PtNi5 (space group P-6m2), +0.75% biaxial strain in the (0001) plane by DFT-HSE06 (remark: doubtful) => E_strained − E_unstrained -0.976 meV per atom, half-trace of the in-plane stress tensor (compression negative) 2.744 GPa
ordered Sn0.1Ge0.3Si0.6 (space group R3m), +2.4% equibiaxial strain in (0001), other strain components zero by DFT-r2SCAN => E_strained − E_unstrained 15.53 meV per atom, half-trace of the in-plane stress tensor (compression negative) 4.410 GPa
CaIn2PbBr6 (space group R3), uniaxially strained by +3% along [0001], zero transverse strain by DFT-r2SCAN => E_strained − E_unstrained 1.781 meV per atom, tension-positive uniaxial stress 0.508 GPa
Rb2SrCd2S4 (space group C2/m), under biaxial strain of -2% in the (001) plane by PET-OMAD-S (machine-learned potential) => E_strained − E_unstrained 4.615 meV per atom, half-trace of the in-plane stress tensor (compression negative) -1.368 GPa
Cs2BaCd2Se4 (space group C2/m), uniaxially strained by +3.6% along [100], zero transverse strain by DFT-r2SCAN => E_strained − E_unstrained 5.850 meV per atom, tension-positive uniaxial stress 1.385 GPa
Ba2AlNbO6 (barium aluminum niobate) (space group Fm-3m), +3% axial strain in the [111] direction by DFT-PBEsol => E_strained − E_unstrained 10.31 meV per atom, tension-positive uniaxial stress 8.697 GPa
Mg2ZnCdPt2O8 (space group Imm2), -0.5% axial strain in the [010] direction by DFT-PBEsol => E_strained − E_unstrained 0.197 meV per atom, tension-positive uniaxial stress -1.074 GPa
LaInO3 (lanthanum indate) (space group P63/mmc), -3% axial strain in the [11-20] direction by DFT-r2SCAN => E_strained − E_unstrained 6.172 meV per atom, tension-positive uniaxial stress -4.187 GPa
zincblende cadmium sulfide (space group F-43m), uniaxially strained by +1.5% along [111], zero transverse strain by DFT-PBEsol => E_strained − E_unstrained 1.616 meV per atom, tension-positive uniaxial stress 1.425 GPa
NbRuSb half-Heusler, under biaxial strain of -1.2% in the (001) plane by DFT-r2SCAN => E_strained − E_unstrained 5.432 meV per atom, half-trace of the in-plane stress tensor (compression negative) -3.573 GPa
GeSi6C (space group P3m1), under biaxial strain of +1% in the (0001) plane by PET-MAD-S 1.6 (machine-learned potential) => E_strained − E_unstrained 2.336 meV per atom, half-trace of the in-plane stress tensor (compression negative) 2.062 GPa
BaCaMg (space group I4mm), under biaxial strain of +1% in the (110) plane by PET-OMat-S (machine-learned potential) => E_strained − E_unstrained 0.786 meV per atom, half-trace of the in-plane stress tensor (compression negative) 0.304 GPa
ZnTiN2 (zinc titanium nitride) (space group I-42d), under +3.38% shear between [001] and [100] by DFT-PBEsol => E_strained − E_unstrained 3.387 meV per atom, σ_shear 2.726 GPa
In2P2S2Te5Se (space group P1), +1% uniaxial strain along [010], other dimensions held by DFT-r2SCAN => E_strained − E_unstrained 0.360 meV per atom, tension-positive uniaxial stress 0.347 GPa
GaAlAsSb (space group Pmc21), +1% biaxial strain in the (100) plane by DFT-r2SCAN => E_strained − E_unstrained 2.215 meV per atom, half-trace of the in-plane stress tensor (compression negative) 1.359 GPa
NaBO2 (sodium metaborate) (space group Cmc21), -3% axial strain in the [010] direction by vdW-DF3-opt2 => E_strained − E_unstrained 1.793 meV per atom, tension-positive uniaxial stress -1.455 GPa